Computed values

compound  space group  system  functional  remark  result
Cu  Fm-3m  free-standing 1.35 nm diameter [100] nanowire, 45 atoms per unit cell, T = 300 K, transport along the wire axis  RPBE on rescaled r2SCAN geometries  not checked against measurements  ballistic conductance (Fermi level shifted by -0.2 eV) 17.0 G₀; ballistic conductance (Fermi level shifted by -0.1 eV) 18.2 G₀; ballistic conductance (Fermi level shifted by +0.1 eV) 18.9 G₀; ballistic conductance (Fermi level shifted by +0.2 eV) 15.2 G₀
slab model of the monoclinic HfO₂ (-101) surface (P21/c, free-standing, 4 cation layers)  -  uncovered surfaces  r2SCAN+rVV10  not checked against measurements; the film left that phase as it relaxed, and what it became depends on the search  excess stress per face along the cell's 5.18 Å edge (positive if tensile) -2.88 N/m; excess stress per face perpendicular to the cell's 5.18 Å edge (positive if tensile) 1.52 N/m; magnitude of the shear excess stress per face along the cell's 5.18 Å edge 0.01 N/m
dissociative electron attachment to gas-phase SeI₄ yielding I⁻ and SeI₃  -  -  PBE0-D3(BJ)//ωB97X-D3(BJ)  not checked against measurements  thermochemical threshold energy at 0 K -2.30 eV
nonpolar orthorhombic Pbcn polymorph of HfO₂ at an Ca cation fraction of 3.12% and a compensating O-vacancy site fraction of 1.56%  -  coherent with the (001) plane of the polar phase at -2% biaxial strain, in its own most stable orientation, one SQS supercell (Hf₃₁CaO₆₃)  r2SCAN meta-GGA  not checked against measurements  energy relative to the polar Pca21 film 10.8 meV per formula unit
amorphous InGaZnO4 (cooled at 3 K/ps)  -  In atom (bonded to 6 O; 3.14 Å from the defect) at interstitial H (charge -1; as a hydroxyl; nearest metals Ga at 2.4 Å, Ga at 2.4 Å, In at 2.6 Å, In at 2.7 Å and In at 2.9 Å)  HSE06 on r2SCAN geometries  such values missed their lab check, which had only other elements; a learned potential made the glass; metals trap two of the electrons, and in HSE06 such forms are almost never as stable as charge +1  quadrupole coupling C_Q of ¹¹⁵In 192 MHz
borophosphosilicate glass (Si₂₈B₆P₄O₇₅, B:P:Si = 3:2:14)  -  reaction P=O + NH3 → P(NH2)-OH of one molecule with one P=O bond, attack on P at one representative 1.45 Å double bond whose O is attached to 1 P, with P–O distances of 1.45, 1.56, 1.56 and 1.58 Å around the attacked atom  transition-state theory on r2SCAN+rVV10  not checked against measurements; the glass is a bond-switching model; other bonds change too; may be several orders of magnitude too high; includes the molecule's move from another atom, where it may react more easily; no tunnelling or back reaction  log10 of the rate constant in s⁻¹ (once the molecule is beside the bond, 25 °C) -8.4
nitrogen incorporated in place of oxygen in the amorphous In₂O₃ network  -  O site, d(O–In) = 2.10, 2.18, 2.21, 2.22 Å in the pristine structure  r2SCAN meta-GGA  a learned potential made the glass; not checked against measurements, and a related check on crystals missed; a single hole may be bound too weakly; one site in one model  effective correlation energy U -0.23 eV
a-In–Ga–Zn–O with cation ratio In:Ga:Zn = 10:1:1  -  O atom (neighbours Ga at 1.88 Å (which has 4 O), In at 2.06 Å (4 O), In at 2.07 Å (5 O)), defect-free, melt-quenched sample 4, broadened by 1 eV, energy scale aligned to the experimental peak of ZnO  r2SCAN with a full core hole  not checked against measurements; a learned potential made the glass  peak cross-section of the O K-edge absorption (1st of 2 peaks) 1.04 Mb; peak cross-section of the O K-edge absorption (2nd of 2 peaks) 0.36 Mb
the gas-phase reaction Ti(C5Me5)(OMe)3 + HF → TiF(OMe)3 + C5Me5H  -  -  transition-state theory on r2SCAN-D4//PBE0-D3(BJ)  not checked against measurements; the barrier from the reactants' complex may be much higher  log10 of the rate per molecule in s⁻¹ under 100 Pa of the co-reactant (200 °C) -2.8; log10 of the rate per molecule in s⁻¹ under 100 Pa of the co-reactant (300 °C) -1.9; log10 of the rate per molecule in s⁻¹ under 100 Pa of the co-reactant (400 °C) -1.2
α-quartz SiO2(0001) with 9.7 geminal silanols per nm²  -  etch step (*O)SiF3 + HCl(g) + H2O(g) → *OH + H2O(g) + SiClF3(g) (HCl breaking the last Si-O back bond, with H2O as the proton's relay; once the site has reacted with 1 HF), 1.44 nm² cell  HSE06-D3(BJ)//r2SCAN+rVV10  not checked against measurements; a better way to the gas may need less  desorption energy of both gaseous products 1.33 eV
Mo  Im-3m  Ga on Mo's site at the 1/2⟨111⟩ edge dislocation, b = 1/2⟨111⟩, ξ ∥ ⟨112⟩, (110) glide plane, defect repeated periodically every 7.7 Å along the line  DFT (PBEsol)  the same calculation in r2SCAN missed its lab check in other metals  binding energy to the dislocation (positive if they attract) 0.71 eV
heavily doped SiGe (F-43m) with 3.12% substitution of Si by N ([N] = 7.3×10²⁰ cm⁻³)  -  ordered alloy, periodically repeated neutral dopants, lattice constants fixed at the undoped r2SCAN values, no SOC  TASK on r2SCAN geometries  not checked against measurements  calculated change in the band gap on doping (between the host-like band edges) 0.067 eV
the aqueous cleavage of the Si-O bond of Si(OH)3-OSiH3 (a cluster model of SiO2) by HF  -  3 further explicit waters, etchant at 1 mol/L, associative path  DLPNO-CCSD(T)/CBS//B3LYP-D4 plus ωB97M-V/SMD solvation  this method missed its lab check; in ωB97M-V/SMD it lies below a neighboring minimum, so is no barrier from that side  Gibbs energy of the second transition state relative to the separated reactants (H transfer, 25 °C) 47.7 kJ/mol; Gibbs energy of the third transition state relative to the separated reactants (Si-O breaks, 25 °C) 41.5 kJ/mol
Ti5Si3  P63/mcm  randomly placed Si vacancies, 6.2 per 100 lattice sites, or 17% of the Si sites, atoms at rest, averaged over directions  r2SCAN + Kubo-Greenwood on PBEsol geometries  not checked against measurements; may be somewhat high, as the method gives the perfect crystal a resistivity too; the host has few or slow carriers, so it may be off severalfold; run without spin, though such a defect may be magnetic  residual resistivity 143 μΩ cm; residual resistivity per defect concentration 23 μΩ cm per % of sites
zinc-blende GeSi  F-43m  Mn on Si's site, ordered model, neutral, 3 unpaired electrons, 1e20 defects/cm³  HSE06 (partly with r2SCAN force constants) + T-matrix and Boltzmann transport  the same calculation in r2SCAN missed its lab check; leaves out scattering by the defect's spin or reorientation; rough, as its electronic state depends on the k-points; the real, disordered material conducts heat much less well  lattice thermal conductivity at 200 K 40.2 W/(m K); lattice thermal conductivity at 400 K 26.2 W/(m K); lattice thermal conductivity at 600 K 20.8 W/(m K)
a-In-Ga-O (cation ratio In:Ga = 2:1)  -  O atom (bonded to 1 In and 2 Ga; 2.46 Å from the defect) at interstitial H (charge -1; as H on metal; nearest metals Ga at 1.5 Å, Ga at 2.6 Å, Ga at 2.9 Å, In at 2.9 Å and In at 3.3 Å)  r2SCAN meta-GGA  such values missed their lab check; a learned potential made the glass; usually not the lowest form at this charge; includes a lasting rearrangement of the glass  quadrupole coupling C_Q of ¹⁷O 5.82 MHz; field-gradient asymmetry η 0.27